First-principles data

Task: estimate the DFT (r2SCAN) result for BaPt3 [I4_1/amd, no. 141].
Answer: formation energy -0.7 eV per atom

Task: estimate the DFT (r2SCAN) result for the (001) facet of YNiBC [P4/nmm, no. 129] (no spin).
Answer: surface energy 1.4 J/m²